Calculated properties

DFT-r2SCAN run on added oxygen atom in amorphous Ti38B25N37, in one cell, at the highest saddle of the easiest endless path, with nearby atoms B 1.49, B 1.69, B 1.73, Ti 2.04, Ti 2.61 Å away (remark: a learned potential made the glass) finished: O imaginary frequency, lowest of 3 modes, frozen-host approximation = 216 1/cm, O vibrational frequency (host atoms fixed, middle of three modes) = 427 1/cm, frequency of the highest of three localized O vibrations with the host held fixed = 586 1/cm
DFT-r2SCAN run on added oxygen atom in amorphous Cu50Zr50, individual cell, highest-lying saddle on the easiest path for long-range transport, local environment: Zr at 1.98, 2.03, 2.05 Å (remark: a learned potential made the glass) finished: O imaginary frequency, lowest of 3 modes, frozen-host approximation = 221 1/cm, O vibrational frequency (host atoms fixed, middle of three modes) = 508 1/cm, frequency of the highest of three localized O vibrations with the host held fixed = 553 1/cm
DFT-r2SCAN run on an extra O atom in amorphous Ni60Nb40, in one cell, at the highest saddle of the easiest endless path, with nearby atoms Ni 1.89, Nb 2.02, Nb 2.03, Ni 2.17, Nb 2.29, Nb 2.57 Å away (remark: a learned potential made the glass) finished: O imaginary frequency, lowest of 3 modes, frozen-host approximation = 162 1/cm, O vibrational frequency (host atoms fixed, middle of three modes) = 386 1/cm, frequency of the highest of three localized O vibrations with the host held fixed = 665 1/cm